DFT results

monoclinic zirconia, N_O-Mg_Zr pair, charge 0, spin 1/2, on the O site with 3 Zr at a mean 2.09 Å, about C1 symmetry, nucleus: Zr with 7 O at 2.06 to 2.28 Å, 3.02 Å from the atom with the most spin; DD-PBE0 on HSE06 geometries; quadrupole coupling eQVzz/h of ⁹¹Zr: 34.3 MHz; net spin on the atom (in its Voronoi cell): 0.009 electrons